We ran DFT-r2SCAN on a (20$\bar{1}$) slab of Ba$_{3}$Bi$_{2}$(PO$_{4}$)$_{4}$ [C2/c] (outermost layer BiO, subsurface 3 O, from the bulk band edges) and found that its electron affinity is 2.21 eV.